Simulation summary

1. pristine Cu<sub>2</sub>O(111), surface Cu atom (bonded to H and O; 1.1 Å below the adsorbate-free surface's top heavy atom; one of 3 alike) beside reacted trisilylamine (split into H8NSi3 (on Cu and O) and H (on Cu)), surface coverage 0.81 nm⁻²: r2SCAN+rVV10 (remark: another termination may be more stable; the surface is metastable, as it has a lower form; other products may be lower) internuclear distance of the copper-hydrogen bond 1.66 Å, internuclear distance of the copper-oxygen bond 1.84 Å